crystal & symmetry & system & functional & result & lab value \\
\hline
In2Ga4AlN7 & Imm2 & - & DFT (PBEsol) & electron effective mass m* 0.13 mₑ & - \\
BeCd2Te3 & #156 & - & DFT (PBEsol) & calculated smallest direct gap 1.046 eV & - \\
Mg2CdZnO4 & #47 & - & r2SCAN+rVV10 & bulk elastic modulus 170 GPa & - \\
zinc telluride (ZnTe) & - & - & DFT (PBEsol) & directionally averaged lattice thermal conductivity κL at 300 K 22.69 W/m-K; mean κ_lat of the monoisotopic crystal at T = 300 K 23.96 W/m-K & thermal conductivity 0.18 W/(cm K) (300 K, lattice part) \\
AuPdSb & #198 & - & DFT (r2SCAN) & calculated density 11.30 g/cm^3; mean NN distance 2.669 Å; unit cell dimension a 6.299 Å; ⟨dNN⟩ (Pd site, 4-fold coordination) 2.718 Å & - \\
Cu4InSn & #216 & - & PET-MAD-S 1.6 (machine-learned potential) & minimum optical phonon frequency ω_min at the Γ point (imaginary modes negative) 45.35 cm^-1 & - \\
ScHfIrPd & #216 & - & DFT (PBEsol) & second-order elastic constant C44 66.61 GPa; direction-averaged Drude plasma frequency 5.205 eV; mean ρ0 × λ over crystal directions 9.935 10⁻¹⁶ Ω m²; νH 0.388; speed of sound (longitudinal, polycrystalline) 4.252 km/s; polycrystalline transverse sound velocity 1.821 km/s & - \\
AlB2-type niobium diboride & - & - & MS2 & D(E) averaged from about 0.4 eV below to about 0.4 eV above EF 0.346 states/eV per atom & - \\
CsAgPo & #129 & biaxial ε∥ = +3%, (001) plane & hybrid DFT (HSE06) & calculated smallest direct gap 1.098 eV & - \\
K2TeSOF4 & #8 & - & DFT (PBEsol) & formation enthalpy -1.9 eV atom⁻¹ & - \\
AgHfPd2 & P4/mmm & - & MACE-MPA-0 (machine-learned potential) & bulk elastic modulus 143 GPa & - \\
3R-indium monoselenide & - & under 6 GPa & revM06 & calculated smallest direct gap 2.834 eV & InSe (rhombohedral, R3m) at ambient pressure: smallest direct gap 1.35 eV \\